Computed values

| crystal | symmetry | system | functional | result | experiment |
|---|---|---|---|---|---|
| Si-I | - | - | HSE06 with spin-orbit coupling where it matters, at 300 K | m*_DOS,e (HSE06) 1.07 m₀ | - |
| LiNbO3-type ULiO3 | - | - | r2SCAN+U | shear modulus μ 60 GPa; Young's modulus 147 GPa | - |
| monoclinic Ti6Na2O13 | #12 | (010)-oriented surface | r2SCAN meta-GGA | surface energy γ 0.91 J/m² | - |
| Sc3Ni2 | R-3 | - | r2SCAN+rVV10 | volume 17.8 A^3/atom | - |
| orthorhombic Mg2GeSiN4 | #31 | - | r2SCAN meta-GGA | conduction-band density of states effective mass 0.32 m₀; valence-band DOS effective mass 4.48 m₀; smallest vertical gap to the next band up among states near the conduction band edge 1.59 eV; electron effective mass in the lightest direction 0.23 m₀; effective electron mass m_n* in the direction of largest mass 0.40 m₀; abs(E_c↑ − E_c↓) 0.00 eV | - |
| chalcopyrite GaAgTe2 | - | - | an optimally tuned hybrid with spin-orbit coupling | theoretical bandgap energy 1.15 eV | band gap = 1.32 eV (chalcopyrite, direct) |
| tetragonal HgMgSi2P4 | #82 | temperature: 300 | Boltzmann equation in the hybrid HSE06 | orientationally averaged κ_ph at T = 300 K from the BTE with HSE06 force constants 7.72 W/(m K); LTC in the most thermally resistive direction at 300 K from the phonon Boltzmann equation at the HSE06 level 7.54 W/(m K); lattice thermal conductivity anisotropy ratio κ_max/κ_min at 300 K (BTE, HSE06) 1.04; average phonon linewidth-to-frequency ratio at 300 K from the Boltzmann transport equation with HSE06 1.10 %; proportion of lattice thermal conductivity due to interband phonon tunnelling at 300 K (Boltzmann transport, HSE06) 1.50 % | - |
| tetragonal CdSrF4 | #88 | (112)-oriented surface | r2SCAN meta-GGA | surface energy γ 0.42 J/m² | - |
| double perovskite TaScSr2O6 | #14 | - | r2SCAN meta-GGA | high-frequency dielectric constant ε_∞ (r2SCAN) 4.29 | - |
| hexagonal ErCl3 | #194 | - | the static χ⁽²⁾, static, by perturbation theory | maximum static SHG coefficient for parallel polarizations 0.00 pm/V; static powder d_eff 0.00 pm/V | - |
| hexagonal Ta2Hf | #194 | (11-20)-oriented surface | r2SCAN meta-GGA | surface energy γ 2.28 J/m² | - |
| monoclinic Co3Cd2O8 | #12 | - | r2SCAN meta-GGA | shear modulus μ 56 GPa; Young's modulus 152 GPa | - |